Calculated properties

With RPBE on rescaled r²SCAN geometries, we obtain for P trapped at a vacancy of Si in WSi2 (space group I4/mmm) (P next to 5 W and 9 Si) (remark: not checked against measurements) an interstitial P–vacancy binding energy without zero-point correction (positive = attractive) of 7.52 eV and a vacancy trap binding energy for the phosphorus interstitial (attraction positive, r2SCAN ZPVE included) of 7.54 eV.